Computed values

According to r2SCAN meta-GGA, NbAl<sub>4</sub> intermetallic in I4/mmm has a ΔH<sub>f</sub> of -0.34 eV/atom.